La2Au2GeIn (No. 156), +3% strain along [1-100], no Poisson relaxation by DFT-r2SCAN -> average nearest-neighbor distance 2.901 Å, minimum distance from Au to its nearest neighbors 2.757 Å, distance from Au to its farthest first-shell neighbor 2.812 Å